Computed values

We ran PBE0 on Hf₇Sr₂O₁₆ in R3̄, #148 and found that its magnetic moment per atom is 0.00 μB per atom.

We ran DFT (r2SCAN) on Sc₂CdS₄ in Fd3̄m, #227 and found that its magnetic moment per atom is 0.00 μB per atom.